Within DFT-LDA, Y/F co-substituted polar orthorhombic Hf0.5Zr0.5O2, Y at 12.5% of the cation sublattice and F at 6.25% of the anion sublattice (stress-free, one quasi-random Hf14Zr14Y4O60F4 cell, single domain, axis 1 the long one and 3 along the polarization as counted from fluorite) (remark: not checked against measurements) is found to have an elastic constant C44 of 84 GPa, an elastic constant C55 of 86 GPa and an elastic constant C66 of 119 GPa.

vacancy-compensated Ga-doped Pca2₁ ZrO2, Ga on 12.5% of cation sites and vacancies on 3.12% of O sites ((111) film at 0% biaxial strain, one quasi-random Zr28Ga4O62 cell, single domain, axis 1 the long one and 3 along the polarization as counted from fluorite) was studied in DFT (PBEsol) (remark: not checked against measurements; the polar phase is strongly distorted), where its elastic constant C44 equals 59 GPa, its elastic constant C55 equals 48 GPa and its elastic constant C66 equals 65 GPa.